| Formula | System | Method | Remark | Standard deviation over sites of the vertical charge transition level above the VBM, charge +2 to +1 [eV] | Standard deviation over sites of the vertical charge transition level above the VBM, charge +1 to 0 [eV] | Standard deviation over sites of the vertical charge transition level above the VBM, charge 0 to +1 [eV] | Standard deviation over sites of the vertical charge transition level above the VBM, charge 0 to -1 [eV] | Standard deviation over sites of the vertical charge transition level above the VBM, charge -1 to 0 [eV] |
|---|---|---|---|---|---|---|---|---|
| non-crystalline Si3N4 | W substituting for Si | HSE06 | this method missed its lab check in oxides; a learned potential made the glass | 0.52 | 0.44 | 0.57 | 0.44 | 0.33 |